Computed values

- low-density amorphous InGaZnO4 (4.75 g/cm³), O atom (bonded to 3 In and 1 Ga; 3.12 Å from the defect) at an O vacancy (charge 0; the missing O was bonded to 1 In, 1 Ga and 1 Zn; nearest metals In at 1.6 Å, Ga at 1.7 Å, Zn at 1.8 Å, In at 3.7 Å and Zn at 4.0 Å): DFT (r2SCAN) (remark: such values missed their lab check; a learned potential made the glass) ¹⁷O quadrupolar coupling constant C_Q -2.99 MHz, electric-field-gradient (EFG) asymmetry η 0.56
- amorphous GaZnO_x (Ga/Zn = 1/1), O atom (bonded to 3 Ga; 3.58 Å from the defect) at interstitial H (charge +1; as a hydroxyl; nearest metals Ga at 2.4 Å, Ga at 2.4 Å, Ga at 2.9 Å, Ga at 3.1 Å and Ga at 3.7 Å): LAK on r2SCAN geometries (remark: such values missed their lab check; a learned potential made the glass) ¹⁷O quadrupolar coupling constant C_Q 5.02 MHz
- amorphous In-Ga-Zn-O (In:Ga:Zn = 5:1:6), O atom (neighbours Ga at 1.85 Å (which has 4 O), Zn at 2.03 Å (4 O), In at 2.12 Å (5 O); 3.22 Å from the defect) at an O vacancy (charge 0; the missing O was bonded to 3 In; nearest metals In at 1.3 Å, In at 2.2 Å, In at 3.0 Å, Zn at 3.3 Å and In at 3.3 Å): LAK on r2SCAN geometries (remark: such values missed their lab check; a learned potential made the glass; includes a lasting rearrangement of the glass) ¹⁷O quadrupolar coupling constant C_Q 5.19 MHz, electric-field-gradient (EFG) asymmetry η 0.14
- amorphous In-Ga-Zn-O (In:Ga:Zn = 1:2:1), O atom (bonded to 1 In, 1 Ga and 2 Zn at 1.90 to 2.16 Å), defect-free, melt-quenched sample 1: LAK on r2SCAN geometries (remark: such values missed their lab check; a learned potential made the glass) ¹⁷O quadrupolar coupling constant C_Q -1.60 MHz